First-principles data

Formula	Case	Functional	Remark	Result
polar o-HfO₂ with 3.12% of the cations replaced by Mg and 1.56% of the O sites left vacant as compensation	(001)-oriented film at -3% biaxial strain, single Hf₃₁MgO₆₃ special quasirandom structure, lowest unconstrained polarization-switching path found for 32 formula units	PBEsol	not checked against measurements; the path passes a structure below both polar states	energy barrier for polarization reversal 25.6 meV per formula unit
TiN (100), bare	reaction [C4H9O3P]H* + HfCl4 → [C4H9O3P]HfCl3* + HCl at a full inhibitor layer of butylphosphonic acid (bound by BuPO3H2 → PC4H10O3* + ½ H2; 5.6 per nm²), slab cell with a surface area of 1.78 nm²	r2SCAN+rVV10	not checked against measurements; from a constrained structure, not a true saddle	transition-state level, with the zero of energy at the separated reactants 4.66 eV
amorphous oxide of In and Zn in the atomic ratio 1:2	In atom (neighbours O at 2.08, 2.08, 2.13, 2.13 and 2.18 Å; nearest metal Zn at 2.98 Å; 3.24 Å from the defect) at interstitial H (charge 0; as H on metal; nearest metals Zn at 1.8 Å, Zn at 1.8 Å, Zn at 1.9 Å, Zn at 2.8 Å and In at 3.2 Å)	HSE06 on r2SCAN geometries	a learned potential made the glass; this form is never the stable one in HSE06	s-orbital spin population in the atom's PAW sphere -0.001 electrons; p-orbital spin population in the atom's PAW sphere -0.002 electrons; d-orbital spin population in the atom's PAW sphere 0.001 electrons
α-cristobalite SiO2(101) with 4.9 single silanols per nm²	C atom (bonded to 3 H and N; one of 6 alike) of intact adsorbed Ga(NMe2)3, coverage 0.61 per nm²	r2SCAN+rVV10	at best metastable, as a reacted form is lower	minimum C–H bond length 1.09 Å; longest C-H bond distance 1.10 Å; length of the C–N bond 1.45 Å; height h above the top non-H atom of the adsorbate-free slab 3.9 Å